HCl/bixbyite-Y2O3(111) (clean surface), coverage 0.52 per nm², reacted: split into Cl (on Y) and H (on O), 1 Cl-H bond opened by ωB97M-V//r2SCAN+rVV10 (remark: not checked against measurements; other products may be lower) → reactive adsorption energy relative to the gas-phase molecule (negative = exothermic) -3.67 eV
gaseous YMe3⁻, doublet, anion of: trimethylyttrium by ωB97X-D3(BJ) → r(Y-C) (center to ligand) 2.394 Å, ∠C–Y–C 106 °
β-Si3N4, Mn-for-Si substitution (MnSi), charge state -2, 5 unpaired electrons, free-carrier scattering neglected, defect concentration 1 × 10²⁰ cm⁻³, directionally averaged by PBEsol (partly with r2SCAN force constants) + T-matrix and Boltzmann transport (remark: the same calculation in r2SCAN missed its lab check on dopants that give free carriers; leaves out scattering by the defect's spin or reorientation; may not be converged in the phonon mesh; this method makes the pure crystal's conductivity far too high) → lattice thermal conductivity at 300 K with defect scattering from the mass difference only 126 W/(m K)
gaseous Sc(OH)3, name: trihydroxoscandium by B2GP-PLYP-D3(BJ)//ωB97X-D3(BJ) (remark: not checked against measurements) → ionization energy without geometry relaxation 10.65 eV, adiabatic ionisation potential (AIP) 10.19 eV, AEA 0.20 eV, anion vertical detachment energy 0.54 eV
amorphous oxide with a metal composition of In:Ga:Zn = 2:1:2, O atom (bonded to 2 Ga and 1 Zn; 2.90 Å from the defect) at an O vacancy holding two H (charge +2; as one H on metal and a hydroxyl; the missing O was bonded to 1 In, 1 Ga and 2 Zn; nearest metals Zn at 1.8 Å, Zn at 2.0 Å, Ga at 2.2 Å, In at 2.9 Å and Zn at 3.3 Å) by HSE06 on r2SCAN geometries (remark: such values missed their lab check; a learned potential made the glass) → oxygen-17 quadrupolar coupling C_Q 5.08 MHz
H-covered Si(001)-(2×1) with unrebonded SB step edges, apart from the reacting sites, reaction SiH3CH3(g) → SiH3* + CH3* (dissociative adsorption) at two neighbouring atoms of a step's edge (bare Si and bare Si), cell cross-section 4.73 nm² parallel to the surface by transition-state theory on HSE06-D3(BJ)//r2SCAN+rVV10 (remark: r2SCAN+rVV10 missed its lab check on barriers; a spin crossing wasn't calculated) → log10[k(800 °C)/s⁻¹], starting from the adsorbed state 6.3, log10[k(1000 °C)/s⁻¹], starting from the adsorbed state 7.1
pristine Ru(0001), reaction TaCl5 → TaCl4* + Cl* at a full inhibitor layer of aniline (bound by aniline → C6H6N* + ½ H2; 1.9 per nm²), 1.57 nm² supercell, gas pressure 10 Pa by transition-state theory on rev-vdW-DF2//r2SCAN+rVV10 (remark: not checked against measurements; a higher saddle may lie on the way; the inhibitors move aside, over an unknown barrier; the product can fall back, so it assumes a further step that takes 1 s; with estimated vibrations) → log10 of the net rate per site in s⁻¹ at 250 °C, ignoring competing reactions 2.4, log10 of the net rate per site in s⁻¹ at 400 °C, ignoring competing reactions 2.0, log10 of the net rate per site in s⁻¹ at 550 °C, ignoring competing reactions 0.7
lone V adatom on a suspended 1H-MoS2 sheet, one layer thick, with a 21.8° tilt boundary of pentagons and heptagons with S-S bonds, at the saddle point for penetration through the sheet by r2SCAN+rVV10 → energy required to deform the sheet 1.50 eV
Mo_2 on α-cristobalite SiO2(101) with 4.9 Cl/nm², non-reacted adsorption configuration by r2SCAN+rVV10 (remark: this method missed its lab check; rests on an intact structure that is metastable against reacting with the surface) → energy of the heaped or upright form less the flat-lying form 0.06 eV
MoO(N(CH3)2)(ads) on Mo(110) by rev-vdW-DF2 (remark: this method missed its lab check) → E_form (ref. Mo(s), CH4(g), NH3(g), H2O(g), H2(g)) -0.09 eV
Lu-doped rocksalt GaN with 25% of the cation sites substituted, no applied stress, one SQS realization with cell contents Ga36Lu12N48 by HSE06 on r2SCAN+rVV10 geometries (remark: the same calculation in r2SCAN+rVV10 missed its lab check) → energy referenced to the wurtzite polymorph 590.4 meV per formula unit
InGaZnO4 (amorphous), In atom (bonded to 5 O; 3.70 Å from the defect) at an O vacancy (charge +2; the missing O was bonded to 1 In and 2 Zn; nearest metals In at 2.2 Å, Zn at 2.4 Å, Zn at 2.5 Å, Ga at 2.7 Å and Ga at 2.8 Å) by HSE06 on r2SCAN geometries (remark: such values missed their lab check, which had only other elements; a learned potential made the glass) → C_Q (e²qQ/h) of ¹¹⁵In 211 MHz